Calculated properties

We ran ωB97X-D3(BJ) on gaseous SeO2F (name: fluorodioxoselenium) and found that its Se-O distance (center to ligand) is 1.606 Å, its Se-F distance is 1.731 Å, its F-Se-O angle is 104 degrees and its O-Se-O angle is 119 degrees.